| Compound | Functional | Result |
|---|---|---|
| BF adsorbed on Ir(111) | rev-vdW-DF2 | d(B_ads–Ir_surf), shortest 2.13 Å; d(B–F) in the adsorbate 1.32 Å |
| BBB on the mixed aluminum/iridium-terminated IrAl (110) surface | rev-vdW-DF2 | d(B_ads–Ir_surf), shortest 1.96 Å; d(B_ads–Al_surf), shortest 2.28 Å; maximum B-B bond length within the adsorbate 1.62 Å |